DFT results

Calculations on an ordered alloy with Ge on 1 of 16 Si sites in Si (Fd-3m) (neutral Si15Ge cell of symmetry F-43m, in tension along [111], other stresses relaxed) with DFT-r2SCAN yield a shortest Si-Si distance (among the unstrained crystal's neighbours, at the highest stress) of 2.38 Å, a longest Si-Si distance (among the unstrained crystal's neighbours, at the highest stress) of 2.76 Å, a shortest Si-Ge distance (among the unstrained crystal's neighbours, at the highest stress) of 2.42 Å and a longest Si-Ge distance (among the unstrained crystal's neighbours, at the highest stress) of 2.77 Å.
With DFT-r2SCAN, we obtain for WSi2 (I4/mmm) (C11b structure, in compression along [110], other stresses relaxed) (remark: past the first instability in r2SCAN) a shortest Si-Si distance (among the unstrained crystal's neighbours, at the highest stress) of 2.3 Å, a longest Si-Si distance (among the unstrained crystal's neighbours, at the highest stress) of 2.93 Å, a shortest W-Si distance (among the unstrained crystal's neighbours, at the highest stress) of 2.37 Å and a longest W-Si distance (among the unstrained crystal's neighbours, at the highest stress) of 2.81 Å.